First-principles data

Si: the Si(001) surface with 1 Al, 2 O and 1 H added, structure 831c7d / PBEsol / energy relative to the starting structure: 0.61 eV